Relaxed structures from a DFT study of these cases:
- an N vacancy with added H near the interface of Si3N4 on the polar faces of GaN
- an N vacancy near the interface of Si3N4 on the polar faces of GaN

They can include metastable forms and reference structures, such as a clean host or a free molecule. Learned potentials proposed many of the starting structures, and made any amorphous part.

A periodic cell (Ga75H22N145Si50), relaxed in r2SCAN:
292
Lattice="11.4786 0 0 -0.4415 11.4701 0 -0.2932 -0.2245 23.9293" pbc="T T T"
H 7.194 10.322 0.025
N 10.163 1.22 0.44
N 0.036 6.615 0.548
N 9.188 4.392 0.688
N 1.685 0.427 0.841
N 6.991 1.963 0.794
N 3.839 2.708 0.842
N 0.763 3.554 0.837
N 6.13 4.975 0.759
N 2.166 8.854 0.828
N 10.536 9.627 0.776
N 4.309 11.089 0.795
N 3.056 5.774 0.856
N 8.3 7.349 0.92
N 5.26 8.075 0.887
N 7.41 10.403 1.009
Ga 8.737 2.493 1.245
Ga 10.131 7.832 1.341
Ga 9.227 10.966 1.304
Ga 0.399 1.671 1.359
Ga 5.691 3.17 1.409
Ga 10.953 4.866 1.418
Ga 4.75 6.258 1.408
Ga 1.785 7.026 1.364
Ga 0.837 10.177 1.38
Ga 6.529 0.278 1.459
Ga 3.37 0.897 1.457
Ga 2.582 4.085 1.459
Ga 7.844 5.554 1.452
Ga 3.914 9.334 1.492
Ga 6.994 8.611 1.55
N 0.345 1.75 3.332
N 8.783 2.515 3.263
N 10.957 4.84 3.336
N 1.685 7.096 3.346
N 10.094 7.85 3.303
N 9.206 10.943 3.285
N 6.523 0.208 3.405
N 3.464 0.957 3.404
N 5.645 3.271 3.367
N 2.561 4.014 3.401
N 7.863 5.556 3.374
N 4.804 6.325 3.38
N 3.9 9.37 3.409
N 0.803 10.128 3.354
N 6.989 8.618 3.455
Ga 1.669 0.458 3.976
Ga 10.075 1.246 3.975
Ga 7.001 2.009 3.96
Ga 3.891 2.747 4.022
Ga 0.794 3.522 3.989
Ga 9.2 4.277 3.978
Ga 6.09 5.041 4.02
Ga 3.015 5.817 3.983
Ga -0.061 6.61 4.009
Ga 8.337 7.342 4.009
Ga 2.111 8.869 4.014
Ga 10.516 9.653 3.962
Ga 7.442 10.432 3.997
Ga 4.333 11.164 4.05
Ga 5.218 8.09 4.056
N 1.667 0.48 5.946
N 10.065 1.247 5.933
N 6.986 2.01 5.929
N 0.793 3.541 5.942
N 9.197 4.298 5.93
N 3.005 5.829 5.95
N 10.501 9.662 5.92
N 7.426 10.428 5.947
N 3.884 2.771 5.97
N 6.094 5.055 5.964
N -0.081 6.603 5.954
N 8.317 7.36 5.95
N 5.205 8.112 5.991
N 2.113 8.893 5.96
N 4.325 11.176 5.989
Ga 6.538 0.229 6.59
Ga 3.432 0.99 6.596
Ga 0.351 1.762 6.588
Ga 8.742 2.517 6.579
Ga 5.653 3.267 6.593
Ga 2.559 4.049 6.599
Ga 10.961 4.814 6.588
Ga 7.862 5.572 6.566
Ga 4.764 6.322 6.612
Ga 1.693 7.108 6.594
Ga 10.078 7.889 6.585
Ga 6.981 8.641 6.577
Ga 3.875 9.391 6.608
Ga 0.785 10.168 6.591
Ga 9.186 10.935 6.58
N 3.432 1.006 8.542
N 0.346 1.783 8.546
N 8.731 2.534 8.531
N 5.643 3.271 8.546
N 10.969 4.832 8.542
N 7.85 5.589 8.505
N 1.693 7.128 8.54
N 10.071 7.913 8.53
N 6.963 8.649 8.525
N 3.864 9.39 8.55
N 9.167 10.948 8.531
N 6.518 0.227 8.551
N 2.556 4.06 8.561
N 4.761 6.322 8.565
N 0.777 10.178 8.554
Ga 9.184 4.334 9.13
Ga -0.076 6.639 9.148
Ga 8.3 7.375 9.128
Ga 1.671 0.501 9.183
Ga 10.059 1.258 9.164
Ga 6.969 2.009 9.182
Ga 3.873 2.783 9.212
Ga 0.808 3.554 9.229
Ga 6.101 5.048 9.172
Ga 2.982 5.842 9.22
Ga 5.199 8.119 9.161
Ga 2.101 8.907 9.213
Ga 10.485 9.7 9.207
Ga 7.406 10.426 9.176
Ga 4.29 11.177 9.168
N 8.301 7.393 11.047
N 1.665 0.526 11.109
N 10.039 1.272 11.104
N 9.188 4.378 11.058
N 6.111 5.018 11.131
N -0.071 6.689 11.076
N 5.192 8.098 11.111
N 7.378 10.421 11.145
N 4.247 11.141 11.105
N 6.975 1.994 11.153
N 3.871 2.794 11.17
N 0.81 3.581 11.226
N 2.965 5.869 11.176
N 2.085 8.932 11.185
N 10.442 9.756 11.189
Ga 6.441 0.193 11.716
Ga 8.762 2.593 11.683
Ga 10.954 4.915 11.66
Ga 7.851 5.637 11.74
Ga 4.766 6.293 11.729
Ga 10.053 7.932 11.722
Ga 6.964 8.615 11.716
Ga 3.414 0.992 11.825
Ga 0.329 1.761 11.805
Ga 5.642 3.237 11.776
Ga 3.875 9.347 11.774
Ga 0.757 10.245 11.799
Ga 9.083 11.027 11.813
Ga 2.586 4.096 11.928
Ga 1.653 7.158 11.855
H 0.255 1.529 13.341
H 3.529 1.01 13.394
H 0.748 10.378 13.398
N 9.004 2.935 13.534
N 6.128 0.029 13.563
N 10.841 5.23 13.61
N 4.992 6.142 13.626
N 9.973 7.835 13.625
N 6.969 8.284 13.61
N 8.103 5.752 13.663
N 2.971 4.292 13.806
N 1.371 7.347 13.787
N 3.999 8.769 13.839
N 9.063 -0.052 13.898
N 5.608 3.136 13.883
H 0.041 4.567 14.015
H 6.584 3.406 14.067
Si 9.196 4.553 14.097
Si 8.391 7.408 14.163
Si 5.472 7.645 14.232
H 4.273 9.698 14.2
Si -0.227 6.892 14.289
H 0.517 2.619 14.414
Si 4.574 4.666 14.368
H 9.367 10.891 14.401
Si 5.71 1.349 14.638
Si 7.001 11.146 14.614
Si 8.925 1.674 14.679
Si 2.392 8.379 14.738
N 0.62 3.332 15.143
N 7.355 1.353 15.292
Si 2.224 3.871 15.275
Si 1.11 10.329 15.284
N 1.678 0.601 15.431
N 10.837 10.452 15.655
N 10.223 1.724 15.832
N 3.415 2.692 15.834
N 9.271 4.234 15.752
N 4.74 0.435 15.924
N 5.721 7.634 15.934
N 8.49 7.829 15.873
N 6.636 10.154 15.935
N -0.367 6.777 16.035
N 4.725 4.814 16.098
Si 0.023 0.652 16.168
Si 10.692 3.359 16.169
Si 3.089 1.116 16.263
N 2.858 7.91 16.347
H 9.116 5 16.395
N 1.979 5.214 16.409
Si 7.074 8.567 16.461
Si 9.824 7.557 16.921
Si 5.328 10.833 16.947
Si 4.564 3.314 16.985
Si 4.453 7.875 17
H 6.482 2.065 17.108
N 1.385 10.001 17.081
Si 3.474 5.376 17.226
Si 0.526 5.715 17.162
Si -0.28 10.124 17.33
N -0.364 4.156 17.606
N 4.315 9.539 17.579
N 5.728 2.345 17.738
Si 2.587 9.105 17.738
H 6.847 6.001 17.845
N -0.128 0.26 17.939
N 2.602 1.323 17.896
N 10.333 8.869 17.967
N 9.429 6.386 18.1
N 6.89 0.095 18.198
N 3.516 3.964 18.198
N 4.161 6.624 18.17
N 7.116 8.737 18.173
H 2.099 0.553 18.312
H 8.76 2.095 18.649
N 0.647 6.703 18.612
Si 7.957 5.944 18.807
Si 2.699 2.685 18.926
Si 7.407 10.33 18.905
Si 10.092 3.842 19.041
N 9.677 2.162 19.084
Si 5.928 1.24 19.173
N 8.383 4.378 19.348
Si 10.404 0.643 19.368
Si 10.601 6.469 19.385
N 2.185 8.772 19.44
N 9.018 10.636 19.508
Si 6.536 8.09 19.744
Si 10.142 9.254 19.663
Si 4.324 6.222 19.88
N 5.003 -0.12 19.973
N 1.341 2.979 19.972
Si 1.64 7.203 19.991
N 3.867 2.24 20.089
N 10.959 4.925 20.075
N 5.467 4.848 20.195
N 2.602 5.799 20.307
N 7.53 6.819 20.257
N 9.932 7.726 20.335
N 4.937 7.882 20.325
N 6.674 9.719 20.339
N 6.435 2.424 20.395
N 2.171 0.273 20.518
Si 7.143 3.992 20.451
Si 1.154 4.601 20.623
N 0.002 9.848 20.621
Si 1.749 10.016 20.636
Si 3.802 0.697 20.805
Si 4.926 3.313 20.767
Si 4.811 9.695 20.839
N 11.011 0.906 21.116
Si 1.153 1.554 21.056
H -0.359 10.682 21.106
Si 8.723 7.331 21.482
H 0.194 8.19 21.541
N 0.73 7.323 21.59
N 3.168 9.846 21.728
Si 7.293 10.059 21.936
N 8.389 0.25 22.146
N 7.377 4.271 22.186
N 0.789 4.791 22.329
N 8.235 8.707 22.332
N 4.521 3.607 22.413
N 9.567 5.986 22.367
N 5.562 10.126 22.431
H 7.586 0.791 22.491
N 4.1 0.92 22.479
Si 9.823 1.23 22.486
N 1.685 2.264 22.543
N 10.13 3.003 22.518
H 5.503 6.098 22.555
Si -0.146 6.199 22.662
Si 8.981 4.365 22.843
Si 5.793 4.701 22.937
Si 0.388 3.317 23.045
Si 4.078 10.813 22.979
Si 3.435 2.381 23.053
H 1.935 8.627 23.736
H 10.17 9.384 23.684
H 7.953 7.288 23.839
H 5.002 7.907 23.797

A periodic cell (Ga75H22N145Si50), relaxed in r2SCAN:
292
Lattice="11.4786 0 0 -0.4415 11.4701 0 -0.2932 -0.2245 23.9293" pbc="T T T"
H 7.196 10.321 0.025
N 10.163 1.221 0.441
N 0.037 6.618 0.547
N 9.188 4.395 0.688
N 1.685 0.428 0.838
N 6.99 1.964 0.792
N 3.839 2.708 0.843
N 0.764 3.555 0.837
N 6.13 4.976 0.76
N 2.165 8.855 0.829
N 10.537 9.629 0.779
N 4.308 11.089 0.792
N 3.057 5.775 0.854
N 8.301 7.351 0.921
N 5.261 8.075 0.887
N 7.41 10.403 1.008
Ga 8.735 2.495 1.25
Ga 10.132 7.834 1.344
Ga 9.227 10.966 1.309
Ga 0.401 1.672 1.363
Ga 5.692 3.171 1.412
Ga 10.953 4.868 1.42
Ga 4.75 6.259 1.411
Ga 1.786 7.027 1.367
Ga 0.838 10.179 1.383
Ga 6.529 0.278 1.46
Ga 3.37 0.897 1.459
Ga 2.584 4.087 1.462
Ga 7.845 5.556 1.455
Ga 3.915 9.334 1.493
Ga 6.994 8.612 1.553
N 0.346 1.751 3.334
N 8.784 2.516 3.264
N 10.959 4.841 3.337
N 1.685 7.097 3.347
N 10.095 7.852 3.305
N 9.207 10.944 3.287
N 6.523 0.209 3.404
N 3.464 0.958 3.404
N 5.645 3.271 3.368
N 2.562 4.015 3.403
N 7.864 5.557 3.375
N 4.804 6.326 3.38
N 3.9 9.371 3.408
N 0.804 10.13 3.356
N 6.989 8.62 3.455
Ga 1.67 0.459 3.983
Ga 10.076 1.247 3.978
Ga 7.001 2.009 3.964
Ga 3.89 2.748 4.026
Ga 0.795 3.524 3.993
Ga 9.2 4.279 3.981
Ga 6.09 5.042 4.023
Ga 3.016 5.818 3.989
Ga -0.059 6.612 4.013
Ga 8.337 7.343 4.012
Ga 2.112 8.869 4.017
Ga 10.517 9.654 3.966
Ga 7.441 10.434 4.002
Ga 5.218 8.091 4.059
Ga 4.333 11.165 4.052
N 10.067 1.248 5.935
N 6.986 2.009 5.932
N 0.794 3.543 5.944
N 9.198 4.299 5.931
N 10.503 9.664 5.923
N 7.426 10.429 5.95
N 1.669 0.48 5.951
N 3.884 2.77 5.973
N 6.093 5.057 5.964
N 3.006 5.831 5.953
N -0.079 6.606 5.957
N 8.318 7.361 5.951
N 5.206 8.114 5.991
N 2.115 8.893 5.961
N 4.325 11.176 5.99
Ga 6.536 0.229 6.598
Ga 3.436 0.989 6.604
Ga 0.353 1.764 6.59
Ga 8.742 2.518 6.581
Ga 5.654 3.269 6.595
Ga 2.561 4.052 6.604
Ga 10.962 4.817 6.591
Ga 7.863 5.574 6.568
Ga 4.764 6.325 6.618
Ga 1.696 7.111 6.604
Ga 10.078 7.89 6.588
Ga 6.979 8.641 6.582
Ga 3.875 9.391 6.615
Ga 0.788 10.166 6.597
Ga 9.187 10.936 6.584
N 0.347 1.787 8.549
N 8.732 2.535 8.532
N 5.643 3.272 8.545
N 10.97 4.836 8.544
N 7.851 5.591 8.504
N 1.697 7.132 8.549
N 10.071 7.915 8.532
N 6.962 8.65 8.525
N 9.168 10.95 8.535
N 6.514 0.226 8.557
N 3.437 1.003 8.55
N 2.56 4.063 8.566
N 4.762 6.326 8.567
N 3.865 9.389 8.55
N 0.78 10.175 8.559
Ga 9.184 4.337 9.131
Ga 8.298 7.378 9.131
Ga 1.672 0.499 9.176
Ga 10.06 1.26 9.164
Ga 6.968 2.009 9.181
Ga 3.875 2.783 9.214
Ga 0.811 3.56 9.227
Ga 6.1 5.05 9.173
Ga 2.988 5.847 9.232
Ga -0.072 6.645 9.153
Ga 5.196 8.124 9.182
Ga 2.113 8.91 9.238
Ga 10.487 9.699 9.208
Ga 7.404 10.424 9.177
Ga 4.287 11.164 9.193
N 8.301 7.395 11.049
N 1.661 0.525 11.104
N 10.043 1.275 11.11
N 6.977 1.995 11.149
N 9.189 4.379 11.059
N 6.112 5.014 11.123
N -0.069 6.694 11.079
N 5.193 8.103 11.116
N 7.378 10.423 11.142
N 4.24 11.122 11.129
N 3.873 2.791 11.175
N 0.813 3.588 11.229
N 2.971 5.873 11.187
N 2.092 8.941 11.202
N 10.443 9.757 11.194
Ga 6.436 0.191 11.709
Ga 8.759 2.596 11.678
Ga 10.953 4.925 11.657
Ga 7.844 5.64 11.738
Ga 10.049 7.93 11.726
Ga 6.956 8.616 11.724
Ga 3.419 0.981 11.808
Ga 0.335 1.769 11.772
Ga 5.647 3.239 11.771
Ga 4.775 6.302 11.751
Ga 0.763 10.238 11.781
Ga 9.08 11.024 11.804
Ga 2.596 4.104 11.929
Ga 1.66 7.166 11.873
Ga 3.882 9.325 11.921
H 0.297 1.551 13.33
H 3.457 1.014 13.387
H 0.738 10.426 13.407
N 9.009 2.932 13.534
N 6.152 0.071 13.554
N 10.832 5.234 13.61
N 5.081 6.097 13.627
N 9.954 7.846 13.629
N 6.952 8.299 13.616
N 8.106 5.752 13.657
N 2.982 4.284 13.814
N 1.344 7.344 13.791
N 3.951 8.621 13.777
N 9.061 -0.051 13.892
N 5.613 3.12 13.899
H 0.048 4.592 14.008
H 6.587 3.403 14.07
Si 9.193 4.556 14.091
Si 8.366 7.413 14.158
Si 5.4 7.683 14.208
Si -0.243 6.902 14.287
H 0.46 2.695 14.365
Si 4.597 4.665 14.366
H 9.359 10.883 14.384
H 1.716 1.057 14.481
Si 5.745 1.358 14.642
Si 6.996 11.126 14.603
Si 8.91 1.669 14.669
Si 2.477 8.346 14.674
N 0.62 3.33 15.151
Si 1.117 10.248 15.236
N 7.368 1.344 15.32
Si 2.228 3.883 15.28
N 1.723 0.596 15.392
N 10.86 10.458 15.668
N 10.207 1.733 15.832
N 3.398 2.678 15.848
N 9.265 4.237 15.75
N 4.774 0.446 15.945
N 5.709 7.63 15.923
N 8.486 7.823 15.875
N 6.657 10.151 15.942
N -0.375 6.776 16.035
N 4.716 4.807 16.102
Si -0.071 0.632 16.225
Si 10.686 3.373 16.17
Si 3.174 1.103 16.319
N 2.849 7.92 16.348
H 9.11 5.009 16.387
N 1.976 5.215 16.413
Si 7.061 8.551 16.45
Si 9.82 7.556 16.918
Si 5.35 10.82 16.943
Si 4.563 3.32 16.991
Si 4.452 7.877 16.988
N 1.441 10.091 17.049
H 6.475 2.066 17.108
Si 3.472 5.382 17.227
Si 0.522 5.722 17.158
Si -0.228 10.118 17.342
N -0.367 4.156 17.608
N 4.329 9.542 17.584
N 5.727 2.351 17.745
Si 2.606 9.12 17.709
H 6.844 6 17.845
N -0.127 0.255 17.948
N 2.591 1.311 17.904
N 10.376 8.866 17.965
N 9.427 6.393 18.104
N 6.901 0.097 18.2
N 3.507 3.965 18.199
N 4.162 6.627 18.169
N 7.119 8.732 18.169
H 2.171 0.525 18.374
H 8.762 2.089 18.638
N 0.644 6.697 18.612
Si 7.954 5.945 18.807
Si 2.694 2.691 18.931
Si 7.409 10.323 18.9
Si 10.088 3.843 19.043
N 9.676 2.158 19.078
Si 5.939 1.238 19.173
N 8.38 4.376 19.346
Si 10.395 0.644 19.394
Si 10.598 6.469 19.387
N 2.169 8.785 19.41
N 9.023 10.631 19.501
Si 6.535 8.089 19.74
Si 10.148 9.253 19.66
Si 4.323 6.225 19.877
N 5.004 -0.113 19.968
N 1.331 2.981 19.968
Si 1.641 7.209 19.979
N 3.855 2.245 20.095
N 10.954 4.925 20.077
N 5.465 4.848 20.192
N 2.601 5.805 20.304
N 7.528 6.818 20.258
N 9.929 7.73 20.333
N 4.935 7.885 20.323
N 6.676 9.719 20.336
N 6.432 2.424 20.395
N 2.17 0.276 20.513
Si 7.14 3.994 20.452
Si 1.15 4.606 20.623
N 0.004 9.852 20.614
Si 1.752 10.018 20.626
Si 3.803 0.699 20.806
Si 4.922 3.315 20.766
Si 4.814 9.696 20.834
N 11.011 0.907 21.119
Si 1.153 1.558 21.058
H -0.358 10.676 21.113
Si 8.721 7.333 21.482
H 0.192 8.192 21.535
N 0.73 7.327 21.582
N 3.168 9.849 21.716
Si 7.292 10.06 21.934
N 8.389 0.254 22.142
N 7.377 4.273 22.186
N 0.789 4.794 22.328
N 8.235 8.71 22.331
N 4.522 3.607 22.413
N 9.567 5.989 22.366
N 5.561 10.128 22.426
H 7.585 0.795 22.482
N 4.097 0.92 22.479
Si 9.82 1.233 22.497
N 1.686 2.268 22.541
N 10.131 3.004 22.517
H 5.502 6.097 22.554
Si -0.145 6.203 22.662
Si 8.981 4.368 22.844
Si 5.793 4.701 22.94
Si 0.389 3.32 23.047
Si 4.077 10.812 22.978
Si 3.436 2.382 23.055
H 1.933 8.628 23.737
H 10.17 9.385 23.687
H 7.954 7.288 23.84
H 5.002 7.905 23.797

A periodic cell (Ga75H22N145Si50), relaxed in r2SCAN:
292
Lattice="11.4786 0 0 -0.4415 11.4701 0 -0.2932 -0.2245 23.9293" pbc="T T T"
H 7.197 10.321 0.025
N 10.163 1.216 0.438
N 0.035 6.615 0.548
N 9.189 4.39 0.688
N 1.685 0.425 0.838
N 6.99 1.962 0.792
N 3.838 2.705 0.843
N 0.763 3.552 0.837
N 6.13 4.973 0.76
N 2.165 8.852 0.83
N 10.537 9.626 0.779
N 4.308 11.086 0.794
N 3.056 5.773 0.853
N 8.301 7.349 0.922
N 5.261 8.073 0.888
N 7.411 10.401 1.008
Ga 8.734 2.492 1.25
Ga 10.131 7.832 1.347
Ga 9.227 10.963 1.31
Ga 0.401 1.668 1.363
Ga 5.691 3.168 1.413
Ga 10.953 4.864 1.422
Ga 4.749 6.257 1.412
Ga 1.786 7.025 1.368
Ga 0.838 10.177 1.385
Ga 6.529 0.276 1.461
Ga 3.369 0.895 1.46
Ga 2.583 4.085 1.462
Ga 7.845 5.554 1.455
Ga 3.914 9.332 1.495
Ga 6.994 8.611 1.553
N 0.346 1.751 3.334
N 8.784 2.516 3.264
N 10.959 4.841 3.337
N 1.686 7.096 3.348
N 10.096 7.852 3.306
N 9.207 10.944 3.288
N 6.523 0.209 3.405
N 3.464 0.958 3.405
N 5.645 3.272 3.368
N 2.562 4.015 3.403
N 7.864 5.557 3.374
N 4.804 6.325 3.381
N 3.9 9.371 3.409
N 0.804 10.13 3.357
N 6.99 8.619 3.456
Ga 1.671 0.459 3.983
Ga 10.077 1.248 3.978
Ga 7.001 2.009 3.963
Ga 3.89 2.748 4.027
Ga 0.795 3.524 3.994
Ga 9.201 4.28 3.981
Ga 6.091 5.043 4.023
Ga 3.016 5.818 3.991
Ga -0.059 6.612 4.015
Ga 8.338 7.343 4.013
Ga 2.112 8.869 4.019
Ga 10.518 9.654 3.968
Ga 7.441 10.434 4.002
Ga 5.218 8.091 4.06
Ga 4.333 11.165 4.053
N 1.67 0.482 5.95
N 10.068 1.251 5.935
N 6.986 2.013 5.929
N 0.795 3.546 5.945
N 9.199 4.303 5.931
N 10.505 9.666 5.924
N 7.426 10.432 5.95
N 3.884 2.773 5.973
N 6.095 5.059 5.965
N 3.006 5.833 5.954
N -0.078 6.607 5.959
N 8.32 7.364 5.951
N 5.206 8.116 5.991
N 2.115 8.895 5.963
N 4.324 11.178 5.989
Ga 6.535 0.233 6.595
Ga 3.436 0.992 6.606
Ga 0.356 1.767 6.59
Ga 8.742 2.523 6.578
Ga 5.653 3.272 6.596
Ga 2.562 4.054 6.607
Ga 10.964 4.819 6.594
Ga 7.864 5.577 6.569
Ga 4.765 6.327 6.619
Ga 1.697 7.114 6.607
Ga 10.08 7.892 6.589
Ga 6.98 8.643 6.581
Ga 3.876 9.394 6.616
Ga 0.79 10.17 6.6
Ga 9.187 10.939 6.582
N 0.352 1.791 8.547
N 8.731 2.544 8.528
N 5.643 3.277 8.545
N 10.972 4.841 8.548
N 7.853 5.598 8.506
N 10.074 7.919 8.533
N 6.964 8.652 8.524
N 9.168 10.955 8.533
N 6.512 0.233 8.553
N 3.436 1.008 8.55
N 2.56 4.067 8.568
N 4.764 6.329 8.568
N 1.698 7.137 8.552
N 3.867 9.393 8.55
N 0.784 10.183 8.562
Ga 9.186 4.344 9.133
Ga 8.302 7.384 9.133
Ga 1.675 0.506 9.189
Ga 10.062 1.272 9.153
Ga 6.968 2.015 9.18
Ga 3.875 2.787 9.218
Ga 0.812 3.562 9.234
Ga 6.103 5.055 9.174
Ga 2.99 5.851 9.234
Ga -0.07 6.65 9.158
Ga 5.197 8.127 9.181
Ga 2.116 8.915 9.241
Ga 10.492 9.706 9.204
Ga 7.4 10.429 9.166
Ga 4.285 11.17 9.194
N 1.664 0.534 11.117
N 10.041 1.294 11.092
N 6.977 2.002 11.148
N 9.191 4.39 11.061
N 6.118 5.021 11.125
N -0.066 6.703 11.088
N 8.311 7.404 11.055
N 5.199 8.106 11.115
N 7.369 10.43 11.13
N 4.238 11.129 11.126
N 3.872 2.797 11.175
N 0.813 3.591 11.234
N 2.973 5.879 11.189
N 2.097 8.947 11.204
N 10.445 9.769 11.191
Ga 6.43 0.2 11.706
Ga 8.758 2.605 11.676
Ga 10.958 4.928 11.659
Ga 7.848 5.648 11.74
Ga 10.058 7.946 11.729
Ga 6.96 8.624 11.719
Ga 9.072 11.044 11.748
Ga 3.421 0.99 11.833
Ga 0.331 1.77 11.802
Ga 5.645 3.245 11.774
Ga 4.778 6.305 11.752
Ga 0.769 10.248 11.793
Ga 2.595 4.106 11.931
Ga 1.667 7.175 11.876
Ga 3.891 9.333 11.917
H 0.239 1.527 13.339
H 3.508 1.03 13.406
H 0.742 10.389 13.413
N 6.134 0.072 13.549
N 8.994 2.951 13.532
N 10.84 5.244 13.617
N 5.099 6.095 13.627
N 6.968 8.31 13.614
N 8.128 5.776 13.662
N 9.977 7.887 13.651
N 2.977 4.307 13.812
N 1.355 7.361 13.802
N 3.977 8.617 13.772
N 9.019 0.001 13.853
N 5.599 3.125 13.891
H 0.051 4.591 14.013
H 6.575 3.394 14.073
Si 9.2 4.566 14.095
Si 8.379 7.43 14.156
Si 5.421 7.679 14.203
Si -0.226 6.904 14.295
H 9.359 10.976 14.27
H 0.51 2.616 14.398
Si 4.593 4.668 14.365
Si 5.694 1.356 14.633
Si 6.973 11.151 14.601
Si 8.888 1.698 14.677
Si 2.515 8.34 14.675
N 0.618 3.313 15.143
Si 1.232 10.293 15.243
N 7.338 1.359 15.313
Si 2.223 3.873 15.27
H 10.186 9.782 15.256
N 1.647 0.564 15.467
N 9.266 4.216 15.749
N -0.574 10.38 15.66
N 10.212 1.699 15.823
N 3.392 2.684 15.838
N 4.728 0.442 15.934
N 5.739 7.622 15.92
N 8.512 7.874 15.871
N 6.648 10.164 15.937
N -0.377 6.77 16.042
N 4.715 4.804 16.102
Si 0.023 0.666 16.186
Si 10.69 3.349 16.162
Si 3.085 1.11 16.276
N 2.882 7.883 16.34
H 9.103 4.969 16.406
N 1.969 5.205 16.411
Si 7.066 8.571 16.451
Si 9.818 7.535 16.931
Si 5.321 10.828 16.932
Si 4.549 3.309 16.987
Si 4.479 7.858 16.983
H 6.463 2.059 17.103
N 1.444 9.998 17.07
Si 3.469 5.379 17.221
Si 0.522 5.707 17.162
Si -0.181 10.098 17.414
N -0.372 4.145 17.602
N 4.338 9.522 17.582
N 5.718 2.345 17.743
Si 2.628 9.069 17.728
H 6.841 5.988 17.846
N -0.119 0.236 17.922
N 2.593 1.325 17.904
N 10.352 8.865 17.96
N 9.419 6.378 18.109
N 6.887 0.093 18.194
N 3.505 3.966 18.2
N 4.168 6.619 18.172
N 7.122 8.73 18.169
H 2.158 0.539 18.362
H 8.769 2.074 18.609
N 0.639 6.693 18.615
Si 7.946 5.93 18.814
Si 2.693 2.691 18.93
Si 7.397 10.325 18.897
Si 10.088 3.831 19.037
N 9.68 2.145 19.057
Si 5.928 1.234 19.167
N 8.379 4.363 19.349
Si 10.399 0.633 19.374
Si 10.596 6.456 19.392
N 2.186 8.761 19.43
N 9.015 10.629 19.494
Si 6.533 8.086 19.74
Si 10.127 9.244 19.664
Si 4.325 6.216 19.878
N 4.998 -0.122 19.969
N 1.329 2.975 19.97
Si 1.639 7.195 19.99
N 3.85 2.243 20.1
N 10.952 4.912 20.075
N 5.466 4.84 20.195
N 2.6 5.793 20.307
N 7.524 6.812 20.258
N 9.925 7.719 20.333
N 4.936 7.878 20.325
N 6.673 9.715 20.335
N 6.428 2.413 20.396
N 2.169 0.266 20.516
Si 7.139 3.979 20.454
Si 1.149 4.595 20.626
N 0.002 9.848 20.588
Si 1.756 10.007 20.628
Si 3.8 0.695 20.806
Si 4.92 3.308 20.769
Si 4.81 9.69 20.836
N 11.009 0.9 21.107
Si 1.152 1.551 21.055
H -0.356 10.68 21.08
Si 8.716 7.324 21.484
H 0.184 8.183 21.535
N 0.724 7.319 21.585
N 3.166 9.84 21.724
Si 7.289 10.056 21.934
N 8.387 0.247 22.14
N 7.376 4.262 22.187
N 0.785 4.788 22.329
N 8.235 8.706 22.327
N 4.521 3.603 22.416
N 9.565 5.982 22.366
N 5.56 10.123 22.427
H 7.584 0.79 22.479
N 4.096 0.915 22.479
Si 9.819 1.225 22.492
N 1.683 2.26 22.541
N 10.13 2.996 22.515
H 5.505 6.092 22.553
Si -0.149 6.196 22.667
Si 8.98 4.359 22.845
Si 5.792 4.696 22.941
Si 0.387 3.313 23.047
Si 4.076 10.808 22.98
Si 3.434 2.377 23.055
H 1.935 8.626 23.738
H 10.171 9.383 23.688
H 7.955 7.287 23.841
H 5.002 7.904 23.797
